First-principles data

- reaction Ru(cyclo[CH2CHCHCHCHCH])(PhEt)* → Ru(PhEt)* + cyclo[CH2CHCHCHCHCH]* on Ru(10-11), PhEt: ethylbenzene: harmonic transition-state theory on r²SCAN+rVV10//rev-vdW-DF2 (remark: the same calculation in rev-vdW-DF2 missed its lab check on barriers; an adsorbate's ring lies on the surface, and has nearly left its metal; the saddle is mainly another motion than the bond's breaking) decadic logarithm of the forward rate coefficient in s⁻¹ at 200 °C 10.6, decadic logarithm of the forward rate coefficient in s⁻¹ at 300 °C 11.0, decadic logarithm of the forward rate coefficient in s⁻¹ at 400 °C 11.3
- decomposition of AlH₃(N(CH₃)₃)* to AlH₃* + N(CH₃)₃* on Rh(111) with a preadsorbed F layer of 9.9 nm⁻², slab cell with a surface area of 1.01 nm²: harmonic transition-state theory on rev-vdW-DF2 (remark: this method missed its lab check on clean surfaces' barriers; an adsorbed state may be short-lived; it may split as it lands; may be too fast, as any rise to the separated fragments isn't counted) decadic logarithm of the forward rate coefficient in s⁻¹ at 200 °C -9.3, decadic logarithm of the forward rate coefficient in s⁻¹ at 300 °C -5.2, decadic logarithm of the forward rate coefficient in s⁻¹ at 400 °C -2.3
- reaction ScCp2Cl* → ScCp2* + Cl* on Al/Sc-terminated Al3Sc(111) precovered with 6.9 CH3 per nm², slab cell with a surface area of 2.03 nm²: harmonic transition-state theory on RPBE//rev-vdW-DF2 (remark: may be too fast, as any rise to the separated fragments isn't counted; the reactant is unbound in this method, so this means little) decadic logarithm of the forward rate coefficient in s⁻¹ at 200 °C -1.2, decadic logarithm of the forward rate coefficient in s⁻¹ at 300 °C 1.2, decadic logarithm of the forward rate coefficient in s⁻¹ at 400 °C 2.9
- reaction Mo((CH3)3CN)2(N(CH3)2)2* → Mo((CH3)3CN)2(N(CH3)2)* + N(CH3)2* on Si-terminated tetragonal MoSi2(112) precovered with 2.4 N(CH3)2 per nm², slab cell with a surface area of 1.65 nm²: harmonic transition-state theory on RPBE//rev-vdW-DF2 (remark: the surface itself rearranges; the layer rearranges into a higher form than its reference, and a lower one may exist; may be too fast, as any rise to the separated fragments isn't counted; the reactant is unbound in this method, so this means little) decadic logarithm of the forward rate coefficient in s⁻¹ at 200 °C -0.8, decadic logarithm of the forward rate coefficient in s⁻¹ at 300 °C 1.4, decadic logarithm of the forward rate coefficient in s⁻¹ at 400 °C 3.0
- dissociation of adsorbed N₂ into 2 adsorbed N atoms on Ir(100): harmonic transition-state theory on rev-vdW-DF2 (remark: this method missed its lab check on barriers) decadic logarithm of the forward rate coefficient in s⁻¹ at 200 °C 0.0, decadic logarithm of the forward rate coefficient in s⁻¹ at 300 °C 2.0, decadic logarithm of the forward rate coefficient in s⁻¹ at 400 °C 3.4, log10 of the reverse rate constant in s⁻¹ at 300 °C, per site at unit coverages 4.4, log10 of the reactive sticking probability at 300 °C -7.6
- reaction Mo(C2H5)Cp2Cl* → Mo(C2H4)Cp2Cl* + H* on Mo(110): harmonic transition-state theory on rev-vdW-DF2 (remark: this method missed its lab check on barriers; an adsorbate's ring lies on the surface, and has nearly left its metal; the barrier may be far too high, as the path may not begin at the reactant's lowest pose) decadic logarithm of the forward rate coefficient in s⁻¹ at 200 °C 9.4, decadic logarithm of the forward rate coefficient in s⁻¹ at 300 °C 10.0, decadic logarithm of the forward rate coefficient in s⁻¹ at 400 °C 10.5, log10 of the reverse rate constant in s⁻¹ at 300 °C, per site at unit coverages -0.9
- elementary step Co(CO)₄* → Co(CO)₃* + CO* on CoSi(100) (Co/Si termination) precovered with 2.6 N(CH₃)₂ per nm², slab cell with a surface area of 1.17 nm²: harmonic transition-state theory on RPBE//rev-vdW-DF2 (remark: an adsorbed state may be short-lived; it may split as it lands; the barrier may be too high, as the path starts above the reactants' lowest state; the saddle is mainly another motion than the bond's breaking; may be too fast, as any rise to the separated fragments isn't counted) decadic logarithm of the forward rate coefficient in s⁻¹ at 200 °C 4.4, decadic logarithm of the forward rate coefficient in s⁻¹ at 300 °C 5.8, decadic logarithm of the forward rate coefficient in s⁻¹ at 400 °C 6.8
- dissociation of adsorbed Zr(C₂H₄)Cl₃ into adsorbed ZrCl₃ and C₂H₄ on the Al-terminated (110) surface of D0₂₃ ZrAl₃: harmonic transition-state theory on rev-vdW-DF2 (remark: this method missed its lab check on barriers) decadic logarithm of the forward rate coefficient in s⁻¹ at 200 °C 1.5, decadic logarithm of the forward rate coefficient in s⁻¹ at 300 °C 3.5, decadic logarithm of the forward rate coefficient in s⁻¹ at 400 °C 5.0, log10 of the reverse rate constant in s⁻¹ at 300 °C, per site at unit coverages 7.6
- reaction Si₃H₈* → SiH₃SiH₂SiH₂* + H* on Si-terminated NiSi₂(111) precovered with 1.7 PF₃ per nm², slab cell with a surface area of 1.15 nm²: harmonic transition-state theory on RPBE//rev-vdW-DF2 (remark: only an estimate, as no saddle converged; the reactant is unbound in this method, so this means little) decadic logarithm of the forward rate coefficient in s⁻¹ at 200 °C 5.6, decadic logarithm of the forward rate coefficient in s⁻¹ at 300 °C 6.7, decadic logarithm of the forward rate coefficient in s⁻¹ at 400 °C 7.6
- Ta(CH₃)₂(NH)Cl* → Ta(CH₃)(NH)Cl* + CH₃* on the N-terminated ε-TaN(101̄1) surface: harmonic transition-state theory on RPBE//rev-vdW-DF2 decadic logarithm of the forward rate coefficient in s⁻¹ at 200 °C 7.1, decadic logarithm of the forward rate coefficient in s⁻¹ at 300 °C 8.3, decadic logarithm of the forward rate coefficient in s⁻¹ at 400 °C 9.1, log10 of the reverse rate constant in s⁻¹ at 300 °C, per site at unit coverages 1.7
- reaction Si2Cl6* → 2 SiCl3* on Ni/Si-terminated NiSi(111) precovered with 7.8 Ni per nm², slab cell with a surface area of 1.16 nm²: harmonic transition-state theory on RPBE//rev-vdW-DF2 (remark: an adsorbed state may be short-lived; the path may rise further; only an estimate, as no saddle converged; may be too fast, as any rise to the separated fragments isn't counted; the reactant is unbound in this method, so this means little) decadic logarithm of the forward rate coefficient in s⁻¹ at 200 °C 12.1, decadic logarithm of the forward rate coefficient in s⁻¹ at 300 °C 12.1, decadic logarithm of the forward rate coefficient in s⁻¹ at 400 °C 12.1
- dissociation of Al(CH₃CH(CH₂)CH₃)Cl₂* into Al(CH₃CH(CH₂)CH₃)Cl* and Cl* on Al-terminated Ni₂Al₃(101̄1): harmonic transition-state theory on r²SCAN+rVV10//rev-vdW-DF2 (remark: the same calculation in rev-vdW-DF2 missed its lab check on barriers) decadic logarithm of the forward rate coefficient in s⁻¹ at 200 °C 8.2, decadic logarithm of the forward rate coefficient in s⁻¹ at 300 °C 9.1, decadic logarithm of the forward rate coefficient in s⁻¹ at 400 °C 9.7, log10 of the reverse rate constant in s⁻¹ at 300 °C, per site at unit coverages 9.5, log10 of the reactive sticking probability at 300 °C 0.0
- elementary step SiCl₄* → SiCl₃* + Cl* on the EtCp-precovered (3.4 per nm²) Si-terminated CoSi₂(111) surface, slab cell with a surface area of 1.49 nm²: harmonic transition-state theory on optB88-vdW//rev-vdW-DF2 (remark: the same calculation in rev-vdW-DF2 missed its lab check on clean surfaces' barriers; the layer has a lower arrangement that the search missed; the barrier may be too low, as DFT didn't follow the whole path; may be too fast, as any rise to the separated fragments isn't counted) decadic logarithm of the forward rate coefficient in s⁻¹ at 200 °C -3.6, decadic logarithm of the forward rate coefficient in s⁻¹ at 300 °C -0.7, decadic logarithm of the forward rate coefficient in s⁻¹ at 400 °C 1.3, log10 of the reactive sticking probability at 300 °C, assuming no blocking by the layer -12.1
- Al(CH₃)₃F* dissociation to Al(CH₃)₃* + F* at the (111) surface of platinum: harmonic transition-state theory on rev-vdW-DF2 (remark: this method missed its lab check on barriers; a bond is so stretched that an adsorbate may be little more than its pieces) decadic logarithm of the forward rate coefficient in s⁻¹ at 200 °C -4.5, decadic logarithm of the forward rate coefficient in s⁻¹ at 300 °C -1.5, decadic logarithm of the forward rate coefficient in s⁻¹ at 400 °C 0.6
- the reaction Hf(CH3NCH2)* → Hf* + CH3NCH2* on Si-terminated HfSi(210) (axes b < c < a): harmonic transition-state theory on RPBE//rev-vdW-DF2 (remark: the saddle has no imaginary mode on a rigid slab) decadic logarithm of the forward rate coefficient in s⁻¹ at 200 °C -6.6, decadic logarithm of the forward rate coefficient in s⁻¹ at 300 °C -3.4, decadic logarithm of the forward rate coefficient in s⁻¹ at 400 °C -1.1, log10 of the reverse rate constant in s⁻¹ at 300 °C, per site at unit coverages 10.8
- cyclo[C(CC)CCCHCH]* -> CHCHC(CC)CC* on Al/Ru-terminated RuAl(110): harmonic transition-state theory on rev-vdW-DF2 (remark: this method missed its lab check on barriers) decadic logarithm of the forward rate coefficient in s⁻¹ at 200 °C -1.4, decadic logarithm of the forward rate coefficient in s⁻¹ at 300 °C 1.2, decadic logarithm of the forward rate coefficient in s⁻¹ at 400 °C 3.0, base-10 logarithm of the reverse reaction rate constant in s⁻¹ at 300 °C 6.7